Calculated properties

crystal & space group & method & density of electronic states g(E) within roughly 0.4 eV on either side of the Fermi level [states/eV per atom] \\
\hline
intermetallic Mg₂PdAu₄Zn & P4/mmm & mBEEF & 0.296 \\